Computed values

[ωB97X] Ca3La3As2PS3 (Cm): computed band gap = 5.52 eV
[WC] Sc2PdAg (Fm-3m): formation energy = -0.62 eV/atom